Simulation summary

crystal  symmetry  system  method  density of states within about 0.4 eV of the Fermi level [states/eV per atom]
TaW3Se8  Pmm2  +1.6% biaxial strain in the (010) plane  optB88-vdW  0.287